Calculated properties

compound	space group	theory	result
Pa3Ru2RhGa3	P-62m	r²SCAN	average atomic basin volume of protactinium from Bader analysis 20.5 Å³; average atomic basin volume of ruthenium from Bader analysis 20.3 Å³; average atomic basin volume of rhodium from Bader analysis 19.5 Å³; average atomic basin volume of gallium from Bader analysis 15.5 Å³
AlGa$_{2}$RhSc$_{4}$	R$\bar{3}$m, rhombohedral	r²SCAN	450 nm reflectance 45 %; 550 nm reflectance 49 %; 633 nm reflectance 50 %; 650 nm reflectance 50 %
C9H13N3O	P-1	r2SCAN+rVV10	2p-projected electron count per C site in the occupied bands 2.7; C 2p-band center vs. VBM (occupied states) -5.32 eV; 1s-projected electron count per H site in the occupied bands 0.6; H 1s-band center vs. VBM (occupied states) -6.32 eV; 2p-projected electron count per O site in the occupied bands 4.7; O 2p-band center vs. VBM (occupied states) -4.27 eV
TlSO2Br	Pmmn	r2SCAN+rVV10 shifted to the HSE06 gap	static refractive index n(0) 2.17; ε$_{inf}$ 4.71; refractive index at 589 nm 2.42; birefringence Δn at long wavelengths 0.455; birefringence value (Δn) at λ = 589 nm 0.868; direct absorption onset at α = 1 μm⁻¹ 2.68 eV
Co$_{5}$NaS$_{8}$	C2/m, monoclinic	r²SCAN	effective mass of electrons 1.40 m₀
AgPdSn	P4/nmm, tetragonal	r²SCAN	intraband plasma frequency 6.88 eV; √⟨v_F²⟩ 9.78 ×10⁵ m/s; ρ$_{0λ}$ product 10.6 ×10⁻¹⁶ Ω m²; plasma frequency along the direction where it is lowest 6.24 eV; plasma frequency along the direction where it is highest 7.18 eV; resistivity–mean free path product along the best axis 9.83 ×10⁻¹⁶ Ω m²
O$_{24}$Re$_{4}$Sr$_{11}$	I4$_{1}$/a, tetragonal	r²SCAN	ρ$_{calc}$ 6.31 g/cc
CoF$_{8}$Li$_{3}$Na$_{3}$	C2/m, monoclinic	r2SCAN+U	nearest-neighbour Co–F distance 2.02 angstrom; nearest-neighbour Li–F distance 2.07 angstrom; nearest-neighbour Na–F distance 2.26 angstrom